Crystal & Space group & System & Functional & Remark & Result & measured \\
\hline
AgHF2(11-20) & No. 166 & 7.4 Å film & PBEsol & - & calculated Eg 1.85 eV & - \\
Sb3GaSe2Te4 & Cm & - & PBE+D3(BJ) & - & ΔEf -0.19 eV atom⁻¹ & - \\
molybdenum tungsten oxide MoWO6 & No. 38 & - & PET-OMAD-S (machine-learned potential) & - & atomic volume 14.0 Å^3/atom & - \\
ScBi2FeO6 & R3 & Mn substituting for Fe, 1 in 4 & PBEsol & not the ground state & substitution energy -0.96 eV & - \\
Pt2GeSi(100) & No. 31 & 7.3 Å film & r2SCAN & - & surface formation energy 1.39 J/m² & - \\
scandium gallium nitride ScGaN2 & No. 123 & - & PBE0 & doubtful: it includes the strain energy of another functional's geometry & excess enthalpy over a mechanical mixture of Fm-3m ScN and Fm-3m GaN 95.84 meV atom⁻¹ & - \\
WSiC2 & No. 156 & boron substituting for silicon (site 1 of 3), 16.7% B & PBEsol & - & length of lattice vector a 3.070 angstrom; c 16.42 angstrom; average of the 4 shortest interatomic distances from the doping site 1.779 angstrom; per-atom volume change ΔV/V0 -2.841 % & - \\
gallium aluminum nitride Ga3AlN4 & No. 8 & neutral hydrogen interstitial, 32-atom cell, from the pure elements & PBE & doubtful: it includes the strain energy of another functional's geometry & ΔEf 3.30 eV & - \\
BiSb3SeTe5 & No. 8 & - & PBE & - & atomic volume 34.4 Å^3/atom & - \\
scandium indium gallium oxide Sc2InGaO6 & No. 146 & - & PBE & doubtful: it includes the strain energy of another functional's geometry & ΔEf -2.55 eV atom⁻¹ & - \\
Si2N2O & Cmc21 & P substituting for O, 16.7% P & PBEsol & - & M_tot per cell 1 Bohr magnetons; largest local spin magnetic moment μ_spin 0.340 Bohr magnetons & - \\
zirconium titanium chromium nitride ZrTi3Cr2N6 & No. 10 & - & MACE-MPA-0 (machine-learned potential) & - & bulk modulus B0 229 GPa & - \\
LiInSe2 & Pna21 & (010) surface, 12.6 Å film & SCAN & doubtful: it includes the strain energy of another functional's geometry & surface formation energy 0.43 J/m² & - \\
ZnPTe3 & No. 12 & - & PBE+D3(BJ) & - & atomic volume 27.4 Å^3/atom & - \\
In2GaAsP2 & No. 9 & - & PBEsol & - & avg. distance from Ga to its 4 NNs 2.386 angstrom; avg. distance from In to its 4 NNs 2.576 angstrom & - \\
h-TiAl2 & - & neutral carbon interstitial, 36-atom cell, Ti-rich & SevenNet-l3i5 (machine-learned potential) & - & ΔEf -0.07 eV & - \\
hafnium titanium silicide HfTiSi4 & No. 22 & tantalum substituting for hafnium, 1 in 6 & PBE & doubtful: it includes the strain energy of another functional's geometry & substitution energy 0.08 eV & - \\
rhombohedral Bi & R-3m & (11-20) surface, 6.9 Å film & PBE & - & conduction band minimum below the vacuum level 4.26 eV & - \\
rock-salt PbTe & No. 225 & bismuth substituting for tellurium, 1 in 16 & PBE & - & calculated largest eigenvalue gap in the neighborhood of the Fermi level 0.427 eV; calculated energy gap between occupied and unoccupied states 0.000 eV & undoped PbTe (rock salt, Fm-3m): band gap = 0.31 eV (300 K) \\
zinc-blende InAs & F-43m & Mg substituting for In, 12.5% Mg & RPBE & - & calculated energy gap between occupied and unoccupied states 0.000 eV & - \\
hafnium tantalum carbide HfTa2C3 & No. 139 & (001) slab, 6.7 Å film & PET-OMat-S (machine-learned potential) & - & surface formation energy 1.46 J/m² & - \\
La-Cu compound LaCu2 & No. 191 & (10-11) slab, 13.2 Å film & PBEsol & - & surface formation energy 1.06 J/m² & - \\
Hf2CN & No. 166 & phosphorus substituting for carbon, 6.25% P & PBEsol & - & electronic density of states near the Fermi level (within about 0.4 eV) 0.216 states/eV per atom & - \\
Ge4SnSiN8 & R3m & - & rVV10 & - & directionally averaged hole effective mass (harmonic mean) 0.735 m₀; excess enthalpy over a mechanical mixture of R3m Ge2SiN4 and R3m Ge2SnN4 47.8 meV atom⁻¹ & - \\